Simulation summary

HSE06 hybrid DFT gives Al substituting for Si next to vanadium substituting for Si in 4H-carborundum (4H polytype, charge -1, spin 1/2, on the hexagonal site of Si and the quasi-cubic site of Si, about Cs symmetry, nucleus: C with 3 Si at 1.86 to 1.88 Å and 1 V at 1.98 Å, 1.98 Å from the atom with the most spin) a smallest-magnitude principal value of the ¹³C hyperfine tensor of -17.0 MHz, a principal ¹³C hyperfine coupling constant of intermediate magnitude of -18.6 MHz, a principal ¹³C hyperfine coupling constant of largest magnitude of -20.4 MHz and a part of the ¹³C hyperfine constant a_iso due to core-electron spin polarization of 3.33 MHz.
HSE06 hybrid DFT gives the Be-N pair (Be_C–N_C) in carbon (space group #227) (charge 0, spin 1/2, about Cs symmetry, nucleus: C with 4 C at 1.53 to 1.55 Å, 4.01 Å from the atom with the most spin, mean of 2 alike) a smallest-magnitude principal value of the ¹³C hyperfine tensor of 3.92 MHz, a principal ¹³C hyperfine coupling constant of intermediate magnitude of 4.07 MHz, a principal ¹³C hyperfine coupling constant of largest magnitude of 14.0 MHz and a part of the ¹³C hyperfine constant a_iso due to core-electron spin polarization of -3.06 MHz.